Calculated properties

Crystal	System	Method	Remark	Mean nearest-neighbor distance of V [Å]	Shortest nearest-neighbor distance of V [Å]	Longest nearest-neighbor distance of V [Å]	Displacement of V from the lattice site [Å]	Magnetic moment per dopant [μB]	Mean nearest-neighbor distance of the replaced atom in the undoped host [Å]
P63mc 4H-SiC with 2.78% V occupancy of the C sublattice (1.3×10²¹ cm⁻³)	periodic array of neutral dopants, site beside 4 Si (hexagonal), at the undoped r2SCAN lattice, site symmetry m	DFT-r2SCAN	not checked against measurements; another form is close in energy, and other methods may prefer it	2.325	2.130	2.776	1.21	1	1.886